Calculated properties

B2 PdAl, wavelength: 633, thickness: 10
functional: PBEsol, from the optical spectrum
Drude plasma frequency: 8.12 eV

tetragonal AcSbTe (P4/nmm)
functional: r2SCAN, from the optical spectrum
Drude plasma frequency: 4.27 eV